Simulation summary

## Al2 Cu3 Sc1 Se6 (C2)
HSE06+D3 results
avg. NN distance at the Sc site (8 neighbors): 2.729 Å

## Sc2C2N4O (C2/c)
DFT-r2SCAN results
avg. NN distance at the Sc site (8 neighbors): 2.360 Å